Calculated properties

According to DFT (r2SCAN), CuAuGa2S4 (space group I-4, tetragonal) has a volume of 19.8 Å³/atom.